{"compound": "Al3Ni4Mn", "space_group": "R-3m", "method": "r²SCAN", "volumetric mass density [g/cm3]": 6.49, "formation energy with respect to competing phases [meV/atom]": 10, "cohesive energy of the solid [eV/atom]": 4.66, "D(EF) [per eV per atom]": 0.55}
{"compound": "LiFeGeO4", "space_group": "Imma", "method": "HSE06", "largest atomic magnetic moment [μB]": 4.05, "saturation magnetisation μ_0M_s [T]": 0.82}
{"compound": "Mn2Fe5Al", "space_group": "P4/mmm", "method": "r²SCAN", "total magnetic moment per atom [Bohr magnetons per atom]": 1.36}
{"compound": "GdBaSb", "space_group": "I4/mmm", "system": "(001) slab", "method": "r²SCAN", "work function [eV]": 1.88}